## rhombohedral magnesium iridium indium oxide Mg2IrInO6 (R3), Fe(Ir), 1 in 4
hybrid DFT (HSE06) results
remark: not the ground state
calculated widest gap near the Fermi level: 1.044 eV
calculated gap between filled and empty levels: 1.044 eV
net spin moment of the cell: 9 μB
largest spin moment on one atom: 2.978 μB

## trigonal hafnium platinum selenide Hf3PtSe8 (P-3m1)
r²SCAN+D3(BJ) results
calculated widest gap near the Fermi level: 0.506 eV
calculated gap between filled and empty levels: 0.506 eV

## zinc-blende cadmium selenide, Ca(Cd), 1 in 16
TM results
calculated widest gap near the Fermi level: 0.901 eV
calculated gap between filled and empty levels: 0.901 eV
expt.: undoped CdSe (zincblende, F-43m): band gap 1.7 eV (300 K)

## PbN2S2 (P212121), neutral N vacancy (1-fold site), 40-atom cell
r²SCAN+rVV10 results
calculated widest gap near the Fermi level: 0.491 eV
calculated gap between filled and empty levels: 0.481 eV